Simulation summary

formula; symmetry; system; functional; remark; result; observed
BiCu2O4; I41/a; (110) surface plane; r²SCAN+rVV10; -; surface energy γ 1.11 J/m²; -
TmCrO4; I41/amd; -; r²SCAN (on a learned potential's structures, which DFT didn't relax again where its forces were small, with any size correction from that potential's own relaxations); -; copper interstitial migration energy along the most favorable pathway 0.01 eV; -
CaPd4Ge2; P42/mnm; (201) surface plane; r²SCAN; -; work function 4.08 eV; -
ThWB4; Cmmm; -; r²SCAN+rVV10; -; total magnetic moment per atom 0.00 μB per atom; -
SrGd2BeO5; Pna21; -; r²SCAN; -; "modulus of rigidity (G) 73 GPa; Young's modulus E 187 GPa"; -
ZrRh7; Fm-3m; -; r²SCAN; -; total magnetic moment per atom 0.00 μB per atom; -
ScSbO3; Pmmn; -; G0W0 from r²SCAN, before the exciton; -; computed Eg (G0W0, no excitonic correction) 3.96 eV; -
Ga4GeSb2Te; I-42m; -; HSE06; -; computed Eg 0.82 eV; -
Sc3MnC3; Cmcm; H at an interstitial site; r²SCAN; in a cell of 28 atoms; "E_bind (single H interstitial) 0.66 eV; ΔV_rel(H_i) 1.0 Å³"; -
Cu2ZnSiS4; Pmn21; -; TASK; -; computed offset of the lowest direct gap above the band gap from the TASK meta-GGA 0.00 eV; -
NaAu9Zn3; C2/m; -; r²SCAN; -; total magnetic moment per atom 0.00 μB per atom; -
Cu2AlBO4; I-4; -; HSE06; -; computed Eg 2.17 eV; -
2H-AuAlO2; -; (20-21) surface plane; r²SCAN; may be polar; surface energy γ 1.22 J/m²; -
fcc titanium; -; -; r²SCAN; the magnetic order is undecided; "maximum local magnetic moment 0.37 μ_B; net magnetization 0.00 T; abs(P(EF)) 0.00 %; energy of the lowest non-ferromagnetic order relative to the ferromagnetic state -1 meV per magnetic atom"; -
K2AuHg; P21/m; -; r²SCAN; -; ΔHf -0.32 eV/atom; -
Ba2CoWO6; Fm-3m; neutral O-site vacancy, O-rich chemical potentials; r²SCAN+U; -; ΔEf 5.91 eV; -
Cu2SnSe2S; Cc; -; r²SCAN; -; volume 22.1 Å3/atom; -
ruthenium oxide (RuO2); P42/mnm; (210) surface plane; r²SCAN; -; surface energy γ 1.60 J/m²; -
stannite Cu2HgSnSe4; -; (102) surface plane; r²SCAN; on (102), next to Se and Sn; dissociative chemisorption energy of H2 with fragments on neighbouring sites at the r²SCAN level 0.08 eV; -
Y2Hf2N3; R-3m; -; GGA-PBEsol; -; bulk modulus B0 179 GPa; -
defect chalcopyrite CdAl2Te4; I-4; -; r²SCAN+rVV10; -; "mass per unit volume 4.97 g/cm3; decomposition energy (negative if stable) -26 meV atom⁻¹; cohesion energy 3.25 eV/atom"; density 5.1 g/cm³ (defect chalcopyrite, structure assignment uncertain)
Sr2AuP; P21/m; Ca substituting for Au; r²SCAN+rVV10, against HSE06's band edges; -; deepest defect level measured from the nearest band edge 0.24 eV; -
Tl2Nb3Se6; R32; -; r²SCAN; -; "modulus of rigidity (G) 30 GPa; Young's modulus E 76 GPa"; -
CuMg2AlTe4; Pmn21; -; r²SCAN+rVV10; -; "mass per unit volume 4.47 g/cm3; decomposition energy (negative if stable) 26 meV atom⁻¹; cohesion energy 3.36 eV/atom"; -